DFT results

At the r²SCAN+U+V level, β-FeSO4 (element: Fe) shows an average linear-response Hubbard U (r2SCAN) of 7.18 eV and an average intersite interaction V with the ligands from r2SCAN linear-response theory of 1.16 eV. According to r²SCAN+U+V, monoclinic MnF3 [No. 15] (element: Mn) has an average linear-response Hubbard U (r2SCAN) of 6.17 eV and an average intersite interaction V with the ligands from r2SCAN linear-response theory of 1.42 eV. At the r²SCAN+U+V level, orthorhombic Rb2TcOF4 [No. 63] (element: Tc) shows an average linear-response Hubbard U (r2SCAN) of 4.10 eV and an average intersite interaction V with the ligands from r2SCAN linear-response theory of 1.10 eV. According to r²SCAN+U+V, elpasolite-type K2LiFeF6 [Fm-3m] (element: Fe) has an average linear-response Hubbard U (r2SCAN) of 3.72 eV and an average intersite interaction V with the ligands from r2SCAN linear-response theory of 1.61 eV.